DFT results

According to r2SCAN+rVV10, hexagonal Ba-Ag-Au-Bi compound Ba2AgAuBi2 (space group P-6m2) has a total DOS at the Fermi energy calculated with SOC of 0.017 per eV per atom.
According to r2SCAN, monoclinic Na2ZnB2O5 (space group C2/c) has a V_zz(Na) of -1.64 ×10²¹ V/m², an asymmetry parameter of the electric field gradient at Na of 0.84, a magnitude of the Na quadrupole coupling constant of 4.13 MHz, a highest ν_NQR(Na) of 2.29 MHz, a V_zz(Zn) of 1.84 ×10²¹ V/m² and an asymmetry parameter of the electric field gradient at Zn of 0.20.